## W10O29 [P2/m], +1.2% shear strain between [001] and [010]
r²SCAN+SOC results
density of states N(E) averaged over approximately E_F ± 0.4 eV: 0.108 states/eV per atom

## NiAuPd3Ag [P-6m2]
DFT-r2SCAN results
atomic volume: 15 A^3/atom

## Hf3Ta2WN6 [P3m1]
DFT-HSE06 results
density of states N(E) averaged over approximately E_F ± 0.4 eV: 0.243 states/eV per atom

## RbFeF6 [R-3m], 120° spiral magnetic order
DFT-HSE06 results
calculated energy band gap: 3.7 eV

## Mn2Co3Pt4Ni3 [P2/m]
DFT-r2SCAN results
calculated energy band gap: 0.0 eV

## Mn3Pt4Ni [Cmmm], ε_[100] = +3.6%, uniaxial
SOGGA results
calculated energy band gap: 0.0 eV

## Hg3Zn5S7Se [P3m1]
PET-MAD-S 1.6 (machine-learned potential) results
frequency of the lowest Γ-point optical mode (negative values denote imaginary frequencies): 16.76 cm^-1

## Pd4CuAgSn2 [P4/nmm], under an applied pressure of 16 GPa
DFT-PBEsol results
density of states N(E) averaged over approximately E_F ± 0.4 eV: 0.367 states/eV per atom

## Mg3Y4Sn [R-3m], ε_[11-20] = -2.4%, uniaxial
DFT-HSE06 results
calculated energy band gap: 0.0 eV

## MnGe2 [I4/mmm]
HISS results
calculated energy band gap: 0.0 eV

## SnZrMoS6 [P3m1]
r²SCAN+rVV10 results
atomic volume: 21 A^3/atom

## CaIn2GeCl6 [R3]
AM05 results
ΔE_f: -1.3 eV atom⁻¹

## Li2Si3O7 [Pbcm], ε_[100] = -1.6%, uniaxial
DFT-PBEsol results
calculated energy band gap: 5.3 eV

## weberite-type La3NbO7 [Pnma]
DFT-r2SCAN results
remark: doubtful
conduction-band effective mass: 1.59 m_0

## CoV [Pm-3m], ε_[110] = +0.5%, uniaxial
DFT-PBEsol results
orbital moment m_orb of the most strongly magnetic element: 0.037 μB
strain energy: 0.139 meV/atom
uniaxial stress (+ tensile, − compressive): 0.911 GPa

## HfCu4Zn [F-43m], ε_[110] = -1.5%, uniaxial
DFT-r2SCAN results
density of states N(E) averaged over approximately E_F ± 0.2 eV: 0.170 states/eV per atom
strain energy: 1.972 meV/atom
uniaxial stress (+ tensile, − compressive): -3.087 GPa

## LiCa2AgCl6 [R3], -1% (0001) biaxial strain
r²SCANh results
calculated smallest direct gap: 5.138 eV

## C34H42N6NiS4 [P-1], under an applied pressure of 0.5 GPa
rVV10 results
remark: doubtful: the cell isn't fully relaxed
frequency of the lowest Γ-point optical mode (negative values denote imaginary frequencies): 37.62 cm^-1

## TaMoFe4 [P-3m1], +2.4% biaxial strain in (0001), no Poisson relaxation
DFT-PBEsol results
remark: doubtful
avg. NN distance r_NN: 2.474 Å
shortest Mo–X distance (X in the first shell): 2.710 Å
longest center-to-vertex distance in the Mo coordination polyhedron: 2.888 Å

## CsZn4N2As [P4/mmm]
DFT-PBEsol results
G_H: 25.71 GPa
Hill Young's modulus E_H: 67.18 GPa
stiffness matrix element C11: 138.2 GPa
stiffness matrix element C12: 38.97 GPa
stiffness matrix element C13: 23.57 GPa
stiffness matrix element C33: 88.17 GPa

## Sr2Ta2O7 [C2/m]
DFT-r2SCAN results
mass density: 5.464 g cm⁻³
avg. NN distance r_NN: 1.974 Å
lattice parameter along the a axis: 6.834 Å
lattice parameter b: 10.38 Å
c-axis lattice parameter: 5.688 Å
cell angle beta (conventional cell): 102.0 degrees

## Nb3Fe [P4/mmm]
DFT-r2SCAN results
net magnetization: 0.3 μB per atom

## Cu3AsSe4 [P-43m]
DFT-PBEsol results
atomic volume: 21 A^3/atom

## InCdGaF6 [P312]
HSE06+BSE results
median optical transition energy: 5.694 eV